Computed values

Bi3W2SbO12 (P1) by r2SCAN meta-GGA => shear modulus μ 44 GPa, Young modulus 105 GPa
Sc7Sn3N2 (I4/mmm) by r2SCAN meta-GGA => shear modulus μ 56 GPa, Young modulus 141 GPa
CsGaS2-mC16 (C2/c) by r2SCAN meta-GGA => shear modulus μ 8 GPa, Young modulus 21 GPa
Nb2MoRu (Fm-3m) by r2SCAN meta-GGA => shear modulus μ 108 GPa, Young modulus 282 GPa
SiAsS (P-1) by r2SCAN+D4 => shear modulus μ 13 GPa, Young modulus 32 GPa
Hf4SiN3 (P6_3/mmc) by GGA-PBEsol => shear modulus μ 124 GPa, Young modulus 314 GPa
Ni3(AsO4)2 (Cmce) by r2SCAN+U => shear modulus μ 76 GPa, Young modulus 196 GPa
MnNiAs (Pnma) by r2SCAN meta-GGA => shear modulus μ 40 GPa, Young modulus 108 GPa
Rb2BaBr4 (I-42d) by r2SCAN+rVV10 => shear modulus μ 11 GPa, Young modulus 29 GPa
monoclinic Gd2MoO6 by r2SCAN+U => shear modulus μ 55 GPa, Young modulus 143 GPa
Sc4Pt2In5 (Pbam) by r2SCAN meta-GGA => shear modulus μ 35 GPa, Young modulus 92 GPa
RbAu3Ga2 (Pnma) by r2SCAN meta-GGA => shear modulus μ 22 GPa, Young modulus 59 GPa
Zr5Te6 (P-3m1) by GGA-PBEsol => shear modulus μ 48 GPa, Young modulus 120 GPa
HfVO4 (P2/c) by r2SCAN+U => shear modulus μ 104 GPa, Young modulus 273 GPa
SrRhAl4 (Pmma) by r2SCAN+rVV10 => shear modulus μ 48 GPa, Young modulus 116 GPa
PuNi3-type YNi3 by r2SCAN meta-GGA => shear modulus μ 60 GPa, Young modulus 157 GPa
Y3Al4 (Immm) by r2SCAN meta-GGA => shear modulus μ 52 GPa, Young modulus 124 GPa
SrCaP2 (P-62m) by r2SCAN meta-GGA => shear modulus μ 28 GPa, Young modulus 72 GPa
HfTi6Sn4 (R-3m) by r2SCAN meta-GGA => shear modulus μ 45 GPa, Young modulus 119 GPa
Sc3Sn7 (Cmmm) by r2SCAN meta-GGA => shear modulus μ 26 GPa, Young modulus 70 GPa
Bi4As2S3 (P-3m1) by r2SCAN+rVV10 => shear modulus μ 28 GPa, Young modulus 70 GPa
KPd2Pb (Pmmn) by r2SCAN meta-GGA => shear modulus μ 13 GPa, Young modulus 33 GPa
MnPdAs (P-62m) by r2SCAN meta-GGA => shear modulus μ 19 GPa, Young modulus 54 GPa
Ca5VO6 (C2/m) by r2SCAN+U => shear modulus μ 85 GPa, Young modulus 208 GPa
SrCd2O3 (Immm) by r2SCAN meta-GGA => shear modulus μ 40 GPa, Young modulus 108 GPa
Zr5Ge2Sb2 (Cmcm) by r2SCAN+rVV10 => shear modulus μ 81 GPa, Young modulus 200 GPa
Ho3Ni6Ga2 (Im-3m) by r2SCAN meta-GGA => shear modulus μ 59 GPa, Young modulus 151 GPa
Sc5Ir3 (P6_3/mcm) by r2SCAN meta-GGA => shear modulus μ 30 GPa, Young modulus 82 GPa
tetragonal ZrOS by r2SCAN meta-GGA => shear modulus μ 93 GPa, Young modulus 238 GPa
Ti3GeO8 (P2/m) by r2SCAN meta-GGA => shear modulus μ 126 GPa, Young modulus 321 GPa
Ta3SiN4 (Pm-3m) by r2SCAN meta-GGA => shear modulus μ 91 GPa, Young modulus 247 GPa
Ce2Pt3Al5 (Cmc2_1) by r2SCAN meta-GGA => shear modulus μ 49 GPa, Young modulus 128 GPa